Calculated properties

When the band of the antisymmetric Si-H stretch of SiH3 bonded to Si (one mode per cell) at the reacting site after the step Si2H6(g) → SiH3* + SiH3* (at neighbouring atoms of two dimers in one row (bare Si and bare Ge)) on Si(001)-2×1 with adsorbed H on all spectator sites (simulation cell of 2.4 nm²) is calculated with PBEsol (remark: not checked against measurements; the product may have lower forms), the IR intensity per cell from the dynamic dipole normal to the surface is 7.6 km/mol.
When the band of the rock of CH3 bonded to Si (mixed with the symmetric Si-O stretch of O bonded to two Si; the 2nd highest in wavenumber of 3 such; 2 modes per cell) at the reacting site after the step O-H* + O-SiMe2(NMe2)* → (O)2SiMe2* + HNMe2 (earlier: SiMe2(NMe2)2 binds at O-H and loses NMe2 as HNMe2) on amorphous SiO2 with 4.1 OH per nm² (1.5 nm² cell) is calculated with r2SCAN+rVV10 (remark: not checked against measurements; one small patch, and a learned potential made the glass; the product may have lower forms), the IR intensity per cell from the dynamic dipole normal to the surface is 0.0 km/mol.